Computed values

With DFT (r2SCAN), we obtain for AsBaCuOSr (space group Cm) (remark: doubtful: a label or description may not fit the structure that was computed) an E_rel (reference: Pm ordering, 57% unlike pairs) of 4.346 meV per atom.

Calculations on BrCdClFK (space group Cm) with AM05 (remark: doubtful: it includes the strain energy of another functional's geometry) yield an E_rel (reference: Pm ordering, 57% unlike pairs) of -2.622 meV per atom.